{"formula": "Cl₂ on θ-TaN(0001), clean Ta-terminated slab", "case": "coverage 1.12 per nm², reacted: split into 2 × Cl (on Ta), 1 Cl-Cl bond opened", "xc": "rev-vdW-DF2", "remark": "the same calculation in r2SCAN+rVV10 missed its lab check; the surface is metastable, as it has a lower form", "energy of reactive adsorption from the gas phase, negative for exothermic adsorption [eV]": -7.16}
{"formula": "La₂Ni₅C₃", "sg": "No. 127", "case": "at the r2SCAN equilibrium geometry", "xc": "r2SCAN + spin-orbit coupling", "ρλ along the a axis at constant λ [×10⁻¹⁶ Ω m²]": 88.6, "c-axis ρ₀λ figure of merit in the constant-mean-free-path approximation [×10⁻¹⁶ Ω m²]": 79.5, "ρ×λ figure of merit (constant mean free path, from the isotropic average of the conductivity tensor) [×10⁻¹⁶ Ω m²]": 85.4}
{"formula": "gallium mononitride", "case": "Ga-vacancy-assisted migration of Ga-site Hf, path: the lowest for long-range travel within one plane, charge -2", "xc": "r2SCAN", "remark": "a rival form or path lies close; not checked against measurements", "minimum eigenvalue of ΔP_ij = P_ij(saddle) − ⟨P_ij(ground state)⟩, averaged over orientations, P being the elastic dipole tensor (positive for expansion) [eV]": -11.6, "ΔP_2 (ΔP_1 ≤ ΔP_2 ≤ ΔP_3), principal values of the saddle-point elastic dipole minus the orientation-averaged ground-state dipole, positive = expansive [eV]": 3.3, "largest principal value of the saddle-point elastic dipole tensor relative to the orientationally averaged ground-state dipole tensor (positive for lattice expansion) [eV]": 11.1}
{"formula": "gas-phase dissociative electron attachment e⁻ + SiMe3(StBu) → SiMe3⁻ + StBu", "xc": "ωB97M-V//ωB97X-D3(BJ)", "remark": "not checked against measurements", "0 K thermochemical threshold energy [eV]": 3.00}
{"formula": "interstitial H near the a-Al₂O₃/a-InGaZn₄O₇ interface", "case": "depth of 1.7 Å in amorphous InGaZn₄O₇ from interface 2, 1 O neighbor(s) in charge state +1, 2 Zn neighbor(s) in charge state -1, E_F = E_VBM of a-InGaZn₄O₇, referenced to molecular H₂", "xc": "r2SCAN", "remark": "one site in one model; its depth differs with its charge; not checked against measurements", "ΔE_f, charge state +1 [eV]": -1.94}
{"formula": "SiF₄/Mo(111) adsorption system", "xc": "rev-vdW-DF2", "maximum F–Si bond distance in the adsorbate [Å]": 1.58}
{"formula": "Si–N bond cleavage in Si(NH₂)₂F-NHSiH₃ (a silicon nitride cluster model) by HF₂⁻ with NH₄⁺ in aqueous solution", "case": "3 extra explicit H2O, [preassociated etchant] = 1 M, associative mechanism", "xc": "B3LYP-D4/C-PCM", "remark": "this method missed its lab check; probably overstates the barrier, as another protonated group would leave first; another path, with a much lower barrier, may be taken instead; ωB97M-V's Si-N barriers are far below those from measured etch rates", "Gibbs free energy rise ΔG (25 °C, between the two barrier-defining points of ωB97M-V) [kJ mol⁻¹]": 53.4}
{"formula": "bare NiAl(110)", "case": "surface Al atom (bonded to 6 Ni and 4 Al, and to Cl of the adsorbate; 0.1 Å above the adsorbate-free surface's top heavy atom; one of 3 alike) beside reacted GeCl4 (split into Cl3Ge (on Al and Ni) and Cl (on Al and Ni)), coverage 1.08 per nm²", "xc": "PBEsol ΔSCF on r2SCAN+rVV10 geometries", "remark": "its lab check passed, but had no case like this; its calibration, in a metal, may not carry over; other products may be lower", "E_B(Al 2p3/2) (E_F = 0, calibrated to one experimental line) [eV]": 72.86}
{"formula": "bare Ru(0001)", "case": "RuO4 adsorbed on a full inhibitor layer of pivalic acid (bound by tBuCOOH → C5H9O2* + ½ H2; 3.8 per nm²), 1.57 nm² cell, gas at 10 Pa", "xc": "transition-state theory on optB88-vdW//r2SCAN+rVV10", "remark": "not checked against measurements; its electronic state is in doubt; the inhibitors move aside, over an unknown barrier; with estimated vibrations", "log10 of the equilibrium fractional coverage by the intact molecule at 250 °C, ignoring reactions": 0.0}
{"formula": "zinc-blende InP", "sg": "F-43m", "case": "Cl on P's site, in its lowest form at each charge", "xc": "r2SCAN", "principal value of the isotropic elastic dipole tensor, P, for q = +2 and E_F = E_VBM (positive = expansive) [eV]": 6.6}
{"formula": "electron-impact ion-pair formation from gas-phase Ni(CO)₃ producing Ni(CO)₂⁻ and CO⁺", "xc": "PBE0-D3(BJ)//ωB97X-D3(BJ)", "remark": "not checked against measurements; the double hybrid and the other functionals disagree", "0 K thermochemical threshold energy [eV]": 14.76}
{"formula": "amorphous InGaZnO4 of low density (4.75 g/cm³)", "case": "H atom (of a hydroxyl; nearest O at 0.993 and 1.71 Å; its O has Ga at 1.87 Å (which has 4 O), In at 2.19 Å (6 O), In at 2.60 Å (5 O)) at interstitial H (charge +1; as a hydroxyl; nearest metals Ga at 2.3 Å, Ga at 2.6 Å, In at 2.7 Å, Ga at 2.9 Å and Ga at 3.1 Å)", "xc": "HSE06 on r2SCAN geometries", "remark": "such values missed their lab check, which had only other elements; a learned potential made the glass; includes a lasting rearrangement of the glass", "nuclear quadrupole coupling constant C_Q of ²H [MHz]": 0.212, "EFG asymmetry parameter η": 0.09}
{"formula": "subsurface interstitial O under the ferromagnetic Co(0001) surface", "case": "O coverage of 2.1 atoms/nm², most favorable site 2.15 to 4.3 Å beneath the surface", "xc": "rev-vdW-DF2", "largest shift in a host atom's position [Å]": 0.20, "elastic strain energy stored in the host lattice [eV]": 0.87}
{"formula": "Ge–Si bond cleavage in GeH(SiH₃)₂-SiH₃ (a cluster model of SiGe) by F⁻ in aqueous solution", "case": "with 3 extra water molecules treated explicitly, 1 mol L⁻¹ etchant, direct pathway involving no adduct", "xc": "PBE0-D3(BJ)/SMD//B3LYP-D4", "remark": "this method missed its lab check; the change with temperature is unreliable; ωB97M-V's barriers for Ge and SiGe are far above those from measured etch rates", "log10(k_Eyring/s⁻¹) per bond at 80 °C with 1 mol/L etchant": -15.4}
{"formula": "titanium at the Σ5 [001](310) symmetrical tilt grain boundary in fcc rhodium", "case": "substitutional solute on the Rh site, 4.38 atoms nm⁻²", "xc": "LAK + Landauer transport", "remark": "the same calculation in r2SCAN missed its lab check on pure metals' clean boundaries; may not be converged", "RA_doped − RA_clean [fΩ m²]": 0.146, "RA [fΩ m²]": 0.649, "average probability of electron reflection [%]": 60.7, "Landauer conductance per unit area [×10¹⁵ S/m²]": 0.9359}
{"formula": "3-layer stack of InSe in AbbA CaaC AbbA stacking", "case": "stacking listed bottom to top, anions in uppercase, symmetric dual-gate doping, electronic temperature 300 K, fixed atomic positions, step = top minus bottom vacuum potential, both extrapolated to the midplane between the outermost atoms", "xc": "rev-vdW-DF2", "remark": "the same calculation in r2SCAN+rVV10 missed its lab check", "potential step at an electron density of 3×10¹³ cm⁻² [mV]": 0.1}